Simulation summary

## Ca2Ni (space group Pnma), (010) surface, 3.9 Å film
HSE12s results
remark: doubtful: it includes the strain energy of another functional's geometry
surface energy: 0.67 J/m²

## Cu3 Pt1 (space group R-3m), Zn_Cu (site 2 of 4), dopant: Zn, 4.17%
DFT-r2SCAN results
lattice constant a: 2.660 Å
lattice constant c: 49.96 Å
mean distance from the doped site to its 12 nearest neighbours: 2.597 Å
change in volume per atom: 0.342 %

## Cr3 Mn4 (space group I4/mmm), (101) facet, 8.2 Å thick film
SevenNet-l3i5 (machine-learned potential) results
surface energy: 3.20 J/m²

## Si4Se3S (space group C2)
rVV10 results
formation energy: -0.26 eV per atom

## Si6 V1 W2 (space group I4/mmm), Ta_V, 1 of 4 replaced
DFT-HSE06 results
density of states within about 0.4 eV of the Fermi level: 0.188 states/eV per atom

## A15 V3Sb, Sn_Sb, 1 of 8 replaced
r2SCAN+D3(BJ)+SOC results
density of states within about 0.4 eV of the Fermi level: 0.792 states/eV per atom

## Mg5 Sc3 (space group Cmmm), Lu_Sc (14-fold site), 1 of 12 replaced
TPSS results
remark: doubtful: it includes the strain energy of another functional's geometry
substitution energy: -0.21 eV

## As1 Ga4 N3 (space group Cm), (010) facet, 5.0 Å thick film
DFT-PBEsol results
surface energy: 0.89 J/m²

## ordered Mg2Si0.25Sn0.75 (space group Pm-3m), (111) facet, 7.7 Å thick film
DFT-PBEsol results
electron affinity: 3.11 eV

## V4Fe5Al (space group P4/mmm)
PET-OMat-S (machine-learned potential) results
formation energy: -0.23 eV per atom

## Ba6 In1 Mg2 (space group Fmmm), (100) facet, 12.1 Å thick film
DFT-PBEsol results
work function: 2.58 eV

## Ba3Au, (11-20) film, about 14 Å thick, with Ag for the outermost Au
DFT-HSE06 results
density of states within about 0.2 eV of the Fermi level: 1.080 states/eV per atom

## TiGeO4, (100) film, about 9 Å thick (on the ordered crystal's own axes)
DFT-HSE06 results
calculated band gap: 4.14 eV

## Mo1 Ni2 Pt1 (space group I4/mmm)
vdW-DF-cx results
density of states within about 0.4 eV of the Fermi level: 0.868 states/eV per atom

## MnN (space group I4/mmm), B substituting for N, 1 in 16
sX-LDA results
remark: doubtful: the k-mesh, or the interpolation on it, may be too coarse
net spin moment of the cell: 1.417 μB

## Bi1 O5 Rb1 Sr2 (space group Immm), N_O (6-fold site), 1 of 20 replaced
HISS results
calculated widest gap near the Fermi level: 3.341 eV
calculated gap between filled and empty levels: 3.341 eV
net spin moment of the cell: 1 μB
largest spin moment on one atom: 0.781 μB

## Sb1 Ti3 (space group I4/mcm), (101) facet, 9.3 Å thick film
HSE03 results
calculated band gap: 0.00 eV
experimental value: bulk Sb1 Ti3 (phase not stated): band gap = 0 eV (a metal, no gap)

## BaCu2O2 (space group I41/amd), Br substituting for O, 1 in 12
DFT-r2SCAN results
lattice constant a: 5.734 Å
lattice constant c: 10.47 Å
mean distance from the doped site to its 2 nearest neighbours: 2.516 Å
change in volume per atom: 4.505 %

## Br6 Cs2 Hg1 Pt1 (space group I4/mmm), V_Br⁰ (next to 1 Pt), supercell size: 30 atoms, reference: pure elements
DFT (LDA) results
remark: doubtful: it includes the strain energy of another functional's geometry
formation energy: 3.02 eV

## Pd1 Sr1 Te3 Zr1 (space group P21/m), (010) facet, 4.1 Å thick film
DFT (LDA) results
electron affinity: 4.32 eV

## Mo3 Nb1 Ta2 (space group P4/mmm), Mo_Ta⁰, 24-site supercell
DFT-r2SCAN results
mean outward shift of the defect site's first shell of neighbours: -0.021 Å
largest shift of a host atom: 0.022 Å

## Ga5 Sn1 Ti4 (space group P4/m), (110) facet, 17.9 Å thick film
DFT (LDA) results
density of states within about 0.2 eV of the Fermi level: 0.739 states/eV per atom

## In2B2As3Sb (space group Cm), neutral In-on-Sb antisite, 48-atom cell
DFT-HSE06 results
density of states within about 0.4 eV of the Fermi level: 0.094 states/eV per atom

## N5 Ta3 (space group Cmcm), Re_Ta (site 2 of 2), 1 of 18 replaced
vdW-DF2 results
net spin moment of the cell: 1.994 μB
largest spin moment on one atom: 1.173 μB

## AlB2-type TaB2, Cd_Ta, 1 of 24 replaced
DFT-HSE06 results
substitution energy: 4.74 eV

## Ge2 La1 Pt1 Rh1 (space group P4/nmm)
MACE-MPA-0 (machine-learned potential) results
remark: without LO-TO splitting
highest zone-center phonon: 201 cm⁻¹

## Co1 Ni3 Pt2 (space group P3m1), (11-20) facet, 6.6 Å thick film
PET-OMat-S (machine-learned potential) results
surface energy: 2.19 J/m²

## SrAg5In (space group I-4m2), (100) surface, 3.6 Å film
r2SCAN+D4 results
remark: doubtful
density of states within about 0.2 eV of the Fermi level: 0.451 states/eV per atom

## HfSn2Se6 (space group P-3m1), neutral Se vacancy (site 3 of 3), 36-atom cell, from the pure elements
r2SCAN+D3(BJ) results
formation energy: 1.65 eV

## La1 O6 Pt1 Sb1 (space group P312), V_Sb⁰, supercell size: 54 atoms, reference: pure elements
MACE-MPA-0 (machine-learned potential) results
formation energy: 8.83 eV

## La3Rh2NiSn3 (space group P-62m), (10-10) surface, 19.4 Å film
PBEsol+DMFT results
largest lasting moment of a d shell in the paramagnet: 0.054 μB
largest instantaneous moment of a d shell: 1.175 μB
mass enhancement of the quasiparticles: 1.065

## Bi1 F1 S1 (space group P63mc), S_i⁰, supercell size: 24 atoms, reference: pure elements
SCAN+rVV10 results
remark: doubtful: it includes the strain energy of another functional's geometry
formation energy: 0.64 eV